First-principles data

r²SCAN predicts that RhIrGaAl in F-43m, No. 216 has a Fermi-level DOS including spin-orbit effects of 0.35 per eV per atom.
r²SCAN gives SrPtCu in Imma a Fermi-level DOS including spin-orbit effects of 0.23 per eV per atom.